Computed values

compound	symmetry	case	method	remark	binding energy to the dislocation (positive = attractive) for a mid-gap Fermi level, charge state 0 at the core and -1 in the bulk [eV]
SiC	P6_3mc	Ga substituting for Si at the Si core of an intrinsic (vacancy-type) Frank partial, 4H polytype, Burgers vector 1/4[0001], line along ⟨11-20⟩, fault plane (0001), lowest core structure found, one defect per 12.3 Å of line	dielectric-dependent r2SCAN hybrid on r2SCAN geometries	the same calculation in r2SCAN missed its lab check in Si; the clean core has a lower form, which was corrected for	1.08